Computed values

(101) surface of α-cristobalite SiO2 with a single-silanol density of 4.9 nm⁻², C atom (bonded to 2 H, C and Al; C-C 1.54 Å, C-Al 2.00 Å; one of 2 alike) of intact adsorbed Al(iBu)3, coverage 0.61 per nm²; r²SCAN+rVV10; shortest C–H bond length: 1.10 Å; maximum bond distance r_max(C–H): 1.11 Å; Δz above the uppermost heavy atom of the adsorbate-free surface: 1.7 Å
0.5 ML O(3-fold hollow)/Mo(110)-(2×1), C atom (in C2H6N; bonded to 3 H and N; one of 2 alike) of reacted Hf(NMe2)4 (split into C6H18HfN3 (on Mo and O) and C2H6N (on Mo)), coverage 0.89 per nm²; r²SCAN+rVV10 (remark: other products may be lower); shortest C–H bond length: 1.09 Å; maximum bond distance r_max(C–H): 1.10 Å; C-N bond distance: 1.47 Å; Δz above the uppermost heavy atom of the adsorbate-free surface: 1.7 Å
clean Ru(0001), C atom (in C2H5; bonded to 2 H and C, and to 2 Ru of the surface) of reacted GaEt3 (split into C2H5Ga (on Ru) and 2 × C2H5 (on Ru)), coverage 0.99 per nm²; r²SCAN+rVV10 (remark: other products may be lower); shortest C–H bond length: 1.10 Å; maximum bond distance r_max(C–H): 1.15 Å; bond distance R(C–C): 1.52 Å; min. C-Ru bond length (to surface): 2.18 Å; maximum bond length r_max(C–Ru_surf): 2.37 Å; Δz above the uppermost heavy atom of the adsorbate-free surface: 1.9 Å
amorphous InGaZnO4 with a surface OH density of 6.9 nm⁻², C atom (in C10H31N5Ta; bonded to 3 H and N; one of 10 alike) of reacted Ta(NMe2)5 (turned into C10H31N5Ta (with H from the slab, on Ga and O)), coverage 0.86 per nm²; r²SCAN+rVV10 (remark: one small patch, and a learned potential made the glass; the surface is metastable, as it has a lower form; other products may be lower); shortest C–H bond length: 1.08 Å; maximum bond distance r_max(C–H): 1.10 Å; C-N bond distance: 1.47 Å; Δz above the uppermost heavy atom of the adsorbate-free surface: 2.5 Å
hydroxylated (-111) surface of monoclinic HfO2 with 2.3 terminal and 2.3 bridging OH groups per nm², C atom (bonded to 3 H and Si; one of 3 alike) of intact adsorbed SiMe3(OEt), coverage 0.76 per nm²; r²SCAN+rVV10; shortest C–H bond length: 1.09 Å; maximum bond distance r_max(C–H): 1.10 Å; C-Si bond distance: 1.86 Å; Δz above the uppermost heavy atom of the adsorbate-free surface: 1.2 Å
bare W(110), C atom (in C6H18HfN3; bonded to 3 H and N; one of 6 alike) of the adsorbed product of the step Hf(NMe2)4 → Hf(NMe2)3* + NMe2*, coverage 0.88 per nm²; r²SCAN+rVV10 (remark: the product may have lower forms); shortest C–H bond length: 1.10 Å; maximum bond distance r_max(C–H): 1.11 Å; C-N bond distance: 1.47 Å; Δz above the uppermost heavy atom of the adsorbate-free surface: 2.9 Å
amorphous Al2O3 with 7.2 OH per nm², C atom (in C12H33HfN4; bonded to 3 H and N; one of 4 alike) of reacted Hf(NEtMe)4 (turned into C12H33HfN4 (with H from the slab, on O)), coverage 0.45 per nm²; r²SCAN+rVV10 (remark: one small patch, and a learned potential made the glass; the surface is metastable, as it has a lower form; other products may be lower); shortest C–H bond length: 1.09 Å; maximum bond distance r_max(C–H): 1.10 Å; C-N bond distance: 1.45 Å; Δz above the uppermost heavy atom of the adsorbate-free surface: 1.1 Å
bare NiSi(010), in the setting Pnma, whose b is the shortest axis, C atom (in C2H3O; bonded to 3 H and C) of reacted acetic acid (split into C2H3O (on Ni and Si) and OH (on Si)), coverage 0.89 per nm²; r²SCAN+rVV10 (remark: the thin slab distorts; the surface is metastable, as it has a lower form; other products may be lower); shortest C–H bond length: 1.09 Å; maximum bond distance r_max(C–H): 1.10 Å; bond distance R(C–C): 1.50 Å; Δz above the uppermost heavy atom of the adsorbate-free surface: 2.8 Å
β-Si3N4(0001) surface with 6.0 NH2 and 6.0 NH groups per nm², C atom (in C4H12NSi; bonded to 3 H and N; one of 2 alike) of the adsorbed product of the step N-H* + SiMe2(NMe2)2 → N-SiMe2(NMe2)* + HNMe2, coverage 0.67 per nm²; r²SCAN+rVV10 (remark: the product may have lower forms); shortest C–H bond length: 1.09 Å; maximum bond distance r_max(C–H): 1.10 Å; C-N bond distance: 1.45 Å; Δz above the uppermost heavy atom of the adsorbate-free surface: 2.5 Å